formula; space group; functional; ΔEf [eV/atom]; measured
As2Se3; P21/c; PBE+D3; -0.1; formation enthalpy = -102.5 kJ/mol (monoclinic, 298.15 K)